First-principles data

When ordered Zr2Ta0.5Nb0.5Si2 [P4/m, no. 83] is calculated with LAK, the DOS within ~0.4 eV of EF is 0.444 states/eV per atom.
When Pd2AuZn3 [P4/mmm, no. 123] is calculated with GGA-PBEsol, the c33 is 156.9 GPa, the c44 is 72.38 GPa and the Poisson's ratio νH in the Hill approximation is 0.402.
We ran r2SCAN+rVV10 on a substitutional Fe impurity in rhombohedral antimony [R-3m, no. 166] (on 1 of 32 sublattice sites) and found that its substitutional energy is 2.5 eV.
We ran HSE06+D3(BJ) on a nanosheet of Hf2ZrV2Se10 [C2/m, no. 12] (number of layers: 1) and found that its net spin moment is 0.2 μB/atom.
When Ta3Pd2 [I4/mmm, no. 139] is calculated with r²SCAN, the DOS within ~0.4 eV of EF is 0.689 states/eV per atom.
When the (100) surface of Cs2CuAuCl2Br4 [I4/mmm] (3.7 Å film) is calculated with HSEsol, the calculated band gap is 1.5 eV.
When Sn2ReWS6Se2 [Cm, no. 8] is calculated with r2SCAN+D3(BJ), the calculated density is 6.244 g cm⁻³, the average nearest-neighbour interatomic distance is 2.449 Å, the unit cell dimension a is 24.76 Å, the b-axis length is 3.359 Å, the cell length c is 6.309 Å and the β angle of the conventional unit cell is 103.9 degrees.
When a (010) slab of Al2NP [Cm, no. 8] (slab thickness = 6.9 Å) is calculated with r²SCAN, the electron affinity χ is 3.5 eV.